DFT results

crystal	system	functional	remark	result
stepped silicon (001)-(2×1) surface, rebonded SB edge structure, all other surface sites capped by H	reaction Si2H6(g) → SiH3* + SiH3* (dissociative adsorption) at two neighbouring rebonded atoms at a step's foot (bare Si and bare Si), 4.73 nm² supercell	transition-state theory on rev-vdW-DF2//r²SCAN+rVV10	r2SCAN+rVV10 missed its lab check on barriers	base-10 logarithm of the per-site rate (s⁻¹, per free site) of barrier crossing from the gas at 1 Torr and 400 °C 4.1; base-10 logarithm of the per-site rate (s⁻¹, per free site) of barrier crossing from the gas at 1 Torr and 600 °C 3.7; base-10 logarithm of the per-site rate (s⁻¹, per free site) of barrier crossing from the gas at 1 Torr and 800 °C 3.5; base-10 logarithm of the per-site rate (s⁻¹, per free site) of barrier crossing from the gas at 1 Torr and 1000 °C 3.4; log10 of the rate constant in s⁻¹ from the adsorbed state at 400 °C 11.0; log10 of the rate constant in s⁻¹ from the adsorbed state at 600 °C 11.2
amorphous SiO2 with 4.1 OH per nm²	reaction O-SiHMe2* + H2O → O-SiMe2(OH)* + H2 (co-reactant's ligand exchange; following O-H* + SiH2Me2 → O-SiHMe2* + H2; the grafted Si is bonded to one O of the surface), 1.45 nm² cell	transition-state theory on r²SCAN+rVV10	this method missed its lab check on barriers; one patch of a glass that a learned potential made	base-10 logarithm of the per-site rate (s⁻¹, per free site) of barrier crossing from the gas at 1 Torr and 100 °C -8.0; base-10 logarithm of the per-site rate (s⁻¹, per free site) of barrier crossing from the gas at 1 Torr and 200 °C -6.2; base-10 logarithm of the per-site rate (s⁻¹, per free site) of barrier crossing from the gas at 1 Torr and 300 °C -5.1; base-10 logarithm of the per-site rate (s⁻¹, per free site) of barrier crossing from the gas at 1 Torr and 400 °C -4.2; log10 of the rate constant in s⁻¹ from the adsorbed state at 100 °C -4.1; log10 of the rate constant in s⁻¹ from the adsorbed state at 200 °C -1.1